Compound  Space group  Case  Functional  Result
Sc2GeTe4  R-3m  temperature: 600, bands: hse06, carriers: holes, doping: 19  AMSET without the carriers' screening of phonons (r²SCAN's bands fitted to HSE06's, with spin-orbit coupling)  Seebeck coefficient with 10¹⁹ holes per cm³ at 600 K by AMSET 361 μV/K; peak power factor with holes at 600 K by AMSET 9.2 μW/(cm K²); peak power factor with holes at 600 K by AMSET along the best axis 13.6 μW/(cm K²); ratio of the best axis's peak power factor with holes at 600 K by AMSET to the worst axis's at that doping 14.7; peak figure of merit with holes at 600 K for an assumed lattice 0.42
CdGaSbTe  Pca21, no. 29  temperature: 600, bands: hse06, carriers: holes, doping: 19  AMSET without the carriers' screening of phonons (r²SCAN's bands fitted to HSE06's, with spin-orbit coupling)  Seebeck coefficient with 10¹⁹ holes per cm³ at 600 K by AMSET 347 μV/K; peak power factor with holes at 600 K by AMSET 16.3 μW/(cm K²); peak power factor with holes at 600 K by AMSET along the best axis 17.2 μW/(cm K²); ratio of the best axis's peak power factor with holes at 600 K by AMSET to the worst axis's at that doping 1.1; peak figure of merit with holes at 600 K for an assumed lattice 0.65
chalcopyrite CuGaTe2  -  temperature: 600, bands: hse06, carriers: holes, doping: 19  AMSET without the carriers' screening of phonons (r²SCAN's bands fitted to HSE06's, with spin-orbit coupling)  Seebeck coefficient with 10¹⁹ holes per cm³ at 600 K by AMSET 346 μV/K; peak power factor with holes at 600 K by AMSET 29.3 μW/(cm K²); peak power factor with holes at 600 K by AMSET along the best axis 30.1 μW/(cm K²); ratio of the best axis's peak power factor with holes at 600 K by AMSET to the worst axis's at that doping 1.1; peak figure of merit with holes at 600 K for an assumed lattice 0.96
rhombohedral Bi2Te3  R-3m  -  AMSET without the carriers' screening of phonons (r²SCAN's bands fitted to HSE06's, with spin-orbit coupling)  Seebeck coefficient with 10¹⁹ holes per cm³ at 600 K by AMSET -17 μV/K; rate at which polar phonons scatter holes in the pure crystal at 600 K 117.7 per ps; share of polar phonons in the pure crystal's scattering of holes at 600 K 80 %
Ag2HgSnTeS3  P1, no. 1  temperature: 600, bands: hse06, carriers: holes, doping: 19  AMSET without the carriers' screening of phonons (r²SCAN's bands fitted to HSE06's, with spin-orbit coupling)  Seebeck coefficient with 10¹⁹ holes per cm³ at 600 K by AMSET 449 μV/K; peak power factor with holes at 600 K by AMSET 8.2 μW/(cm K²); peak power factor with holes at 600 K by AMSET along the best axis 9.4 μW/(cm K²); ratio of the best axis's peak power factor with holes at 600 K by AMSET to the worst axis's at that doping 1.4; peak figure of merit with holes at 600 K for an assumed lattice 0.38
chalcopyrite CuAlTe2  -  temperature: 600, bands: hse06, carriers: holes, doping: 19  AMSET without the carriers' screening of phonons (r²SCAN's bands fitted to HSE06's, with spin-orbit coupling)  Seebeck coefficient with 10¹⁹ holes per cm³ at 600 K by AMSET 372 μV/K; peak power factor with holes at 600 K by AMSET 24.6 μW/(cm K²); peak power factor with holes at 600 K by AMSET along the best axis 25.0 μW/(cm K²); ratio of the best axis's peak power factor with holes at 600 K by AMSET to the worst axis's at that doping 1.1; peak figure of merit with holes at 600 K for an assumed lattice 0.84
Bi2Te2S  R-3m, no. 166  -  AMSET without the carriers' screening of phonons (r²SCAN's bands fitted to HSE06's, with spin-orbit coupling)  Seebeck coefficient with 10¹⁹ holes per cm³ at 600 K by AMSET 355 μV/K; rate at which polar phonons scatter holes in the pure crystal at 600 K 111.1 per ps; share of polar phonons in the pure crystal's scattering of holes at 600 K 75 %
ZnGa2GeN4  Pmn21  temperature: 600, bands: hse06, carriers: holes, doping: 19  AMSET without the carriers' screening of phonons (r²SCAN's bands fitted to HSE06's, with spin-orbit coupling)  Seebeck coefficient with 10¹⁹ holes per cm³ at 600 K by AMSET 480 μV/K; peak power factor with holes at 600 K by AMSET 12.3 μW/(cm K²); peak power factor with holes at 600 K by AMSET along the best axis 13.9 μW/(cm K²); ratio of the best axis's peak power factor with holes at 600 K by AMSET to the worst axis's at that doping 1.2; peak figure of merit with holes at 600 K for an assumed lattice 0.54
BeZnSi2P4  I-4, no. 82  temperature: 600, bands: hse06, carriers: holes, doping: 19  AMSET without the carriers' screening of phonons (r²SCAN's bands fitted to HSE06's, with spin-orbit coupling)  Seebeck coefficient with 10¹⁹ holes per cm³ at 600 K by AMSET 456 μV/K; peak power factor with holes at 600 K by AMSET 60.3 μW/(cm K²); peak power factor with holes at 600 K by AMSET along the best axis 60.3 μW/(cm K²); ratio of the best axis's peak power factor with holes at 600 K by AMSET to the worst axis's at that doping 1.0; peak figure of merit with holes at 600 K for an assumed lattice 1.60
orthorhombic GeS  Pnma, no. 62  -  AMSET without the carriers' screening of phonons (r²SCAN's bands fitted to HSE06's, with spin-orbit coupling)  Seebeck coefficient with 10¹⁹ holes per cm³ at 600 K by AMSET 395 μV/K; rate at which polar phonons scatter holes in the pure crystal at 600 K 149.1 per ps; share of polar phonons in the pure crystal's scattering of holes at 600 K 92 %; conductivity with 10¹⁹ holes per cm³ at 600 K by AMSET 16 S/cm
ordered ZnSe0.75S0.25  I-42m, no. 121  temperature: 600, bands: hse06, carriers: holes, doping: 19  AMSET without the carriers' screening of phonons (r²SCAN's bands fitted to HSE06's, with spin-orbit coupling)  Seebeck coefficient with 10¹⁹ holes per cm³ at 600 K by AMSET 411 μV/K; peak power factor with holes at 600 K by AMSET 11.7 μW/(cm K²); peak power factor with holes at 600 K by AMSET along the best axis 11.9 μW/(cm K²); ratio of the best axis's peak power factor with holes at 600 K by AMSET to the worst axis's at that doping 1.1; peak figure of merit with holes at 600 K for an assumed lattice 0.45
Ag2CdGeTe4  I-4, no. 82  -  AMSET without the carriers' screening of phonons (r²SCAN's bands fitted to HSE06's, with spin-orbit coupling)  Seebeck coefficient with 10¹⁹ holes per cm³ at 600 K by AMSET 358 μV/K; rate at which polar phonons scatter holes in the pure crystal at 600 K 47.8 per ps; share of polar phonons in the pure crystal's scattering of holes at 600 K 86 %; conductivity with 10¹⁹ holes per cm³ at 600 K by AMSET 78 S/cm
InSbTe3  R3m, no. 160  -  AMSET without the carriers' screening of phonons (r²SCAN's bands fitted to HSE06's, with spin-orbit coupling)  Seebeck coefficient with 10¹⁹ holes per cm³ at 600 K by AMSET 44 μV/K; rate at which polar phonons scatter holes in the pure crystal at 600 K 72.9 per ps
wurtzite ZnTe  P63mc, no. 186  temperature: 600, bands: hse06, carriers: holes, doping: 19  AMSET without the carriers' screening of phonons (r²SCAN's bands fitted to HSE06's, with spin-orbit coupling)  Seebeck coefficient with 10¹⁹ holes per cm³ at 600 K by AMSET 353 μV/K; peak power factor with holes at 600 K by AMSET 13.8 μW/(cm K²); peak power factor with holes at 600 K by AMSET along the best axis 13.9 μW/(cm K²); ratio of the best axis's peak power factor with holes at 600 K by AMSET to the worst axis's at that doping 1.0; peak figure of merit with holes at 600 K for an assumed lattice 0.50
InTe  P63/mmc, no. 194  -  AMSET without the carriers' screening of phonons (r²SCAN's bands fitted to HSE06's, with spin-orbit coupling)  Seebeck coefficient with 10¹⁹ holes per cm³ at 600 K by AMSET 269 μV/K; rate at which polar phonons scatter holes in the pure crystal at 600 K 71.0 per ps; share of polar phonons in the pure crystal's scattering of holes at 600 K 88 %
ZnSnSbP  Cc, no. 9  -  AMSET without the carriers' screening of phonons (r²SCAN's bands fitted to HSE06's, with spin-orbit coupling)  Seebeck coefficient with 10¹⁹ holes per cm³ at 600 K by AMSET 287 μV/K; rate at which polar phonons scatter holes in the pure crystal at 600 K 22.1 per ps; share of polar phonons in the pure crystal's scattering of holes at 600 K 82 %
Th2Se5  Pbcn, no. 60  -  AMSET without the carriers' screening of phonons (r²SCAN's bands fitted to HSE06's, with spin-orbit coupling)  Seebeck coefficient with 10¹⁹ holes per cm³ at 600 K by AMSET 494 μV/K; rate at which polar phonons scatter holes in the pure crystal at 600 K 111.1 per ps; share of polar phonons in the pure crystal's scattering of holes at 600 K 67 %; conductivity with 10¹⁹ holes per cm³ at 600 K by AMSET 80 S/cm
ordered Ga0.5Al0.5N  Pna21, no. 33  temperature: 600, bands: hse06, carriers: holes, doping: 19  AMSET without the carriers' screening of phonons (r²SCAN's bands fitted to HSE06's, with spin-orbit coupling)  Seebeck coefficient with 10¹⁹ holes per cm³ at 600 K by AMSET 482 μV/K; peak power factor with holes at 600 K by AMSET 10.4 μW/(cm K²); peak power factor with holes at 600 K by AMSET along the best axis 11.0 μW/(cm K²); ratio of the best axis's peak power factor with holes at 600 K by AMSET to the worst axis's at that doping 1.1; peak figure of merit with holes at 600 K for an assumed lattice 0.45